First-principles data

* wurtzite BP, (112̄0) surface plane, 14.4-Å-thick slab: HSE06@PBE ionization potential (IP) 5.6 eV
* orthorhombic Au2 O3 in Fdd2, (010) surface plane, 6.4-Å-thick slab: PBE+D4 ionization potential (IP) 6.5 eV
* wurtzite AlP in P6₃mc, (101̄0) surface plane, 13.4-Å-thick slab: LDA ionization potential (IP) 5.8 eV
* 3C-SiC in F4̄3m, (110) surface plane, 7.7 Å film with H-terminated surfaces: HSE06 ionization potential (IP) 5.8 eV
* Bi1 S3 Sb3 Te3, Se substitutional on Te (Se_{Te}) (site 1 of 3) in a sheet, 1 in every 6 substituted: HSE06@PBE (remark: doubtful) ionization potential (IP) 5.3 eV
* PtS2, neutral Pt vacancy in a sheet, 36-atom cell: HSE06 ionization potential (IP) 6.0 eV
* rhombohedral Cr1 Na1 Se2 in R3̄m, (112̄0) surface plane, 7.6-Å-thick slab: r2SCAN ionization potential (IP) 4.6 eV
* orthorhombic O4 Si1 Ti1 in Cmmm, (010) surface plane, 9.5-Å-thick slab: PBEsol+U ionization potential (IP) 7.3 eV